Calculated properties

Compound; Symmetry; Functional; Conduction-band effective mass [m_0]
BaPbTe₂; #160; r²SCAN; 0.25